DFT results

formula; space group; system; method; mean strain normal to the load axis [%]
trigonal HfZr2N3; P-3m1, no. 164; under uniaxial strain of +1% in the [11-20] direction; r²SCAN; -0.202
rhombohedral HfTa2MoC4; R3m, no. 160; under uniaxial strain of -3% in the [1-100] direction; r²SCAN; 0.741
Ti2CGe MAX phase; P63/mmc, no. 194; under uniaxial strain of -1.5% in the [0001] direction; GGA-PBEsol; 0.413
rhombohedral Hf4ZrC4O; R3m, no. 160; under uniaxial strain of -0.8% in the [1-100] direction; GGA-PBE; 0.172